First-principles data

Compound; Symmetry; System; experiment; Method; Remark; Result
V2WC3; No. 8; -; -; r2SCAN+SOC; -; electronic DOS in a window of about ±0.2 eV centered on the Fermi energy 0.780 states/eV per atom
VCs2F4; No. 139; -; -; LDA+U; -; computed band gap 2.0 eV
InAuNi2; No. 123; -; -; HSE06 hybrid DFT; doubtful; Fermi-surface average of vF 6.408 10⁵ m/s
TeAt; No. 2; -; -; BEEF-vdW; doubtful: it relaxed to a cell whose proportions differ from the given one's by over 8%; computed band gap 0.4 eV
SnTiHf2Se8; No. 12; -; -; optPBE-vdW; -; electronic DOS in a window of about ±0.4 eV centered on the Fermi energy 0.253 states/eV per atom
SnLi2MgSSe3; No. 8; -; -; DFT (PBEsol); doubtful; hole conductivity effective mass (directional harmonic mean) 0.564 m0
CaAl2B2O7; R32; at 2 GPa; -; r2SCAN meta-GGA; -; computed Eg^dir 5.461 eV
Al2CTe; No. 122; -; -; WC; -; V/N 19 A^3/atom
Pb2AgLiI6; No. 146; at 4 GPa; -; r2SCAN meta-GGA; -; "lowest zone-center optical phonon frequency (negative if imaginary) 35.15 cm-1; ε∞ (isotropic average) 6.180; long-wavelength refractive index n∞ averaged over polarisation directions 2.486"
AlB4N5; No. 119; -; -; evGW0@r2SCAN; -; computed Eg^dir 5.329 eV
AuNb7; No. 123; at 4 GPa; -; rev-vdW-DF2; -; computed band gap 0.0 eV
LuSbO4; No. 88; -; -; MACE-MPA-0 (machine-learned potential); without LO-TO splitting; maximum zone-center phonon frequency (no LO-TO splitting) 700 cm-1
RuHf2; No. 123; -; -; HISS; -; computed band gap 0.0 eV
Sr2SnPbSi; Pm; +2.4% biaxial strain in the (010) plane, other dimensions held; -; r2SCAN+SOC; -; computed band gap 0.0 eV
CaAuNiGe2; I-4m2; -; -; DFT (PBEsol); -; electronic DOS in a window of about ±0.2 eV centered on the Fermi energy 0.546 states/eV per atom
Al2MgSe4; No. 111; -; -; rev-vdW-DF2; -; "elastic modulus C33 54.54 GPa; elastic modulus C44 24.50 GPa; Poisson's ratio (Voigt–Reuss–Hill average) 0.290; longitudinal wave velocity of the polycrystalline aggregate 4.309 km s⁻¹; transverse elastic wave velocity in the polycrystal 2.343 km s⁻¹; θD from elastic constants 265.5 K"
Mo3WTi4C4; No. 160; -; -; HSE06 hybrid DFT; -; electronic DOS in a window of about ±0.4 eV centered on the Fermi energy 0.480 states/eV per atom
In3Co2Ti3; No. 189; -; -; BLYP; doubtful: it includes the strain energy of another functional's geometry; formation energy from the elements -0.1 eV/atom
WYbF6; No. 225; -; -; r2SCAN meta-GGA; -; formation energy from the elements -3.0 eV/atom
Ba2N2F; No. 15; -2% biaxial strain in the (001) plane; -; HSE06 hybrid DFT; -; V/N 20 A^3/atom
AlGa3P2Sb2; No. 35; +3% uniaxial strain along [001]; -; HSE06 hybrid DFT; -; "computed Eg^dir 0.882 eV; energy relative to the unstrained structure 5.703 meV/atom; uniaxial stress (tension positive) 2.551 GPa"
Sc2MgC; No. 166; -; -; vdW-DF; -; V/N 20 A^3/atom
Ga3Al2N4P; R3m; -1% biaxial strain in the (10-10) plane; -; PET-OMAD-S (machine-learned potential); without LO-TO splitting; maximum zone-center phonon frequency (no LO-TO splitting) 752 cm-1
HfRuIrAl; F-43m; +2% uniaxial strain along [111], other dimensions held; -; MACE-MPA-0 (machine-learned potential); -; "energy relative to the unstrained structure 7.052 meV/atom; uniaxial stress (tension positive) 7.074 GPa"
Ca6STeSe4; C2/m; -; -; r2SCAN meta-GGA; -; V/N 27 A^3/atom
B3PAsSb; No. 156; -; -; DFT (PBEsol); -; V/N 14 A^3/atom
AlTi2; No. 194; -; -; PET-OMAD-S (machine-learned potential); -; incompressibility 106 GPa
Sc3Se2S2; No. 12; -; -; r2SCAN+SOC; doubtful: it includes the strain energy of another functional's geometry; formation energy from the elements -2.1 eV/atom
MoSi2-type Au2Al; -; -; -; r2SCAN meta-GGA; without LO-TO splitting; maximum zone-center phonon frequency (no LO-TO splitting) 191 cm-1
Zn3PbSSe3; No. 8; -; -; DFT (PBEsol); -; "lowest zone-center optical phonon frequency (negative if imaginary) 32.21 cm-1; ε∞ (isotropic average) 8.609; long-wavelength refractive index n∞ averaged over polarisation directions 2.934"
ordered Mg0.5Zn0.5O; No. 164; at 20 GPa; Mg0.5Zn0.5O (alloy): band gap = 4.5 eV (film, metastable solid solution); PBE0; -; computed band gap 5.0 eV
BaMgAsCl; P4/nmm; -; -; DFT (PBEsol); -; V/N 27 A^3/atom